A sheet of NbReSe4 was studied in r2SCAN, where its theoretical smallest direct gap equals 1.360 eV.